crystal & symmetry & system & functional & calculated minimum direct energy gap [eV] \\
\hline
ScGeTaO₆(100) & P4₂nm & 7.0 Å film & HSE06 & 4.491 \\